DFT results

- Ta(BO3)(TeO3) (space group P3): DFT-PBE ρ 5.60 g cm⁻³, energy above the convex hull of competing phases 21 meV per atom, cohesive energy 6.04 eV per atom
- CaOs2B2 (space group I4/mmm): DFT-PBE ρ 9.16 g cm⁻³, energy above the convex hull of competing phases 48 meV per atom, cohesive energy 6.49 eV per atom, DOS at the Fermi level 0.61 per eV per atom
- URhPtSi2 (space group P4/nmm): DFT-r2SCAN ρ 11.54 g cm⁻³, energy above the convex hull of competing phases -14 meV per atom, cohesive energy 6.17 eV per atom, DOS at the Fermi level 0.40 per eV per atom
- NaMn4O8 (space group P1): r2SCAN+U ρ 4.46 g cm⁻³, energy above the convex hull of competing phases 12 meV per atom
- K2ZnPdF6 (space group P4/mmm): DFT-r2SCAN ρ 4.18 g cm⁻³, energy above the convex hull of competing phases 3 meV per atom, cohesive energy 3.72 eV per atom
- Ni2FeSe4 (space group C2/m): DFT-r2SCAN ρ 6.50 g cm⁻³, energy above the convex hull of competing phases 44 meV per atom, cohesive energy 3.78 eV per atom, DOS at the Fermi level 0.44 per eV per atom
- silicon arsenide (space group Amm2): DFT-r2SCAN ρ 3.30 g cm⁻³, energy above the convex hull of competing phases 18 meV per atom, cohesive energy 3.88 eV per atom [measured: SiAs (C2/m): density 3.76 g/cm³]
- beta-beryllia: DFT-r2SCAN ρ 2.92 g cm⁻³, energy above the convex hull of competing phases 15 meV per atom, cohesive energy 6.28 eV per atom [measured: density 2.69 g/cm³ (beta, tetragonal); BeO (P63mc): cohesive energy 6.07 eV per atom (atomization enthalpy at 298 K, from measured heats, thermochemical cycle)]
- lutetium tantalate (space group P4/nbm): DFT-PBE ρ 10.44 g cm⁻³, energy above the convex hull of competing phases 241 meV per atom, cohesive energy 7.11 eV per atom [measured: LuTaO4 (phase not stated): density 9.75 g/cm³]
- Cs4P2O7 (space group Amm2): DFT-r2SCAN ρ 4.06 g cm⁻³, energy above the convex hull of competing phases 42 meV per atom, cohesive energy 4.62 eV per atom
- CrO2·H2O (space group P1): DFT-r2SCAN ρ 2.97 g cm⁻³, energy above the convex hull of competing phases 68 meV per atom, cohesive energy 4.33 eV per atom
- La3SbSe2 (space group I4/mmm): r2SCAN+rVV10 ρ 6.34 g cm⁻³, energy above the convex hull of competing phases 25 meV per atom, cohesive energy 5.48 eV per atom, DOS at the Fermi level 0.47 per eV per atom
- Ac4Pd5Bi (space group R-3m): DFT-PBE ρ 10.28 g cm⁻³, energy above the convex hull of competing phases 165 meV per atom, cohesive energy 4.28 eV per atom, DOS at the Fermi level 0.53 per eV per atom
- Ru2HfGe (space group Fm-3m): DFT-PBE ρ 12.27 g cm⁻³, energy above the convex hull of competing phases -59 meV per atom, cohesive energy 6.53 eV per atom, DOS at the Fermi level 0.03 per eV per atom
- Ba3Lu2O6 (space group R-3c): DFT-PBEsol ρ 7.68 g cm⁻³
- Cs6Na2Te (space group Fm-3m): DFT-PBE ρ 2.04 g cm⁻³, energy above the convex hull of competing phases 56 meV per atom, cohesive energy 1.28 eV per atom, DOS at the Fermi level 0.66 per eV per atom